DFT results

intermetallic Au₅AgGa₂ (#140), point defect Cu_Ag, 1 in 4 by DFT-HSE06 -> DOS near EF (about ±0.4 eV) 0.196 states/eV per atom
manganese disulphide (#164), free-standing 2D crystal, 2 layers by rVV10+SOC -> DOS near EF (about ±0.2 eV) 0.297 states/eV per atom, largest atomic spin magnetic moment 2.854 μ_B, maximum absolute site-resolved orbital moment m_orb 0.001 μ_B
Ti₂GaC MAX phase(101̄0) (#194), 5.3 Å film by HSEsol (remark: doubtful: it includes the strain energy of another functional's geometry) -> surface formation energy 2.87 J/m^2
uranium oxide selenide (#129), point defect Cl_Se, 25% Cl by PBEsol+SOC (remark: doubtful) -> DOS near EF (about ±0.4 eV) 1.624 states/eV per atom